Calculated properties

compound, space group, system, method, remark, result
otherwise H-terminated Si(001)-(2×1), -, "reaction CH3* + H* → CH4(g) (recombinative desorption) at facing atoms of two dimer rows (Si-CH3 and Si-H), calculated in a cell of 2.36 square nanometers", r2SCAN+rVV10, not checked against measurements, "reaction energy (to the separated products) 2.14 eV; reaction energy (to the adsorbed products, before desorption) 2.00 eV; desorption energy of the gaseous product 0.13 eV"
amorphous 2:1:3 indium-gallium-zinc oxide, -, "In atom (bonded to 5 O; 3.55 Å from the defect) at an O vacancy holding one H (charge -1; as H on metal; the missing O was bonded to 1 In and 3 Zn; nearest metals Zn at 2.0 Å, Zn at 2.2 Å, In at 2.2 Å, Zn at 2.4 Å and Zn at 3.2 Å)", HSE06 on r2SCAN geometries, "such values missed their lab check, which had only other elements; a learned potential made the glass; it may ionize in a larger cell; metals trap two of the electrons, and in HSE06 such forms are almost never as stable as charge +1", quadrupole coupling C_Q of ¹¹⁵In 149 MHz
amorphous In-Ga oxide (In:Ga = 1:2), -, "O atom (bonded to 1 In and 3 Ga; 3.41 Å from the defect) at interstitial H (charge +1; as a hydroxyl; nearest metals Ga at 2.2 Å, Ga at 2.4 Å, Ga at 2.7 Å, Ga at 2.7 Å and Ga at 2.8 Å)", r²SCAN, such values missed their lab check; a learned potential made the glass; includes a lasting rearrangement of the glass, quadrupole coupling C_Q of ¹⁷O 2.97 MHz; field-gradient asymmetry η 0.86
"Si-rich hydrogenated amorphous silicon nitride (a-SiN:H, 13 at.% H, Si52N56H16 supercell)", -, one He atom, r2SCAN on r2SCAN+rVV10 geometries, not checked against measurements; the glass is a bond-switching model, "barrier to permeation (highest point of the easiest path through the glass, relative to the free gas, median over 5 cells) 1.33 eV; barrier to diffusion (highest point of the easiest path through the glass, relative to the lowest site, median over 5 cells) 1.23 eV"
near-interfacial V_O center in the SiO2 (amorphous)/β-Ga2O3(-201) stack, -, "3.8 Å into β-Ga2O3 from interface 2, site bonded to 3 Ga", TASK, one site in one model; shallow levels aren't counted, stable charge with the Fermi level at the VBM of β-Ga2O3 2 e; stable charge with the Fermi level at the CBM of β-Ga2O3 0.00 e
the gas-phase dissociative electron attachment e⁻ + TaCl4(hfac) → TaCl3(hfac)⁻ + Cl, -, hfac: hexafluoroacetylacetonato, B2GP-PLYP-D3(BJ)//ωB97X-D3(BJ), not checked against measurements, thermochemical threshold energy at 0 K 0.26 eV
Mo3Si, Pm-3n, "free-standing (110) slab, 1.12 nm thick,, 13-atomic-layer slab with two Si-terminated surfaces", PBEsol on rescaled r2SCAN geometries, this method missed its lab check on elements' work functions, work function 4.60 eV
LaSi2, I4_1/amd, "antisite mixing between the sublattices, long-range order parameter S = 0.74, with 1 fully ordered and 0 fully disordered", r2SCAN on PBEsol geometries, "from only two cells; the lattice partly rebuilt itself on relaxing; a cell changed shape, which a film might not allow; not fully relaxed", density of states at the Fermi level 0.47 states/(eV atom); energy above the perfect crystal 0.192 eV/atom